Calculated properties

1. calcium platinum palladium phosphide (Ca₂Pt₂Pd₂P₃) in I4̄m2: PET-MAD-S 1.6 (machine-learned potential) mean atomic volume 17.9 Å³ per atom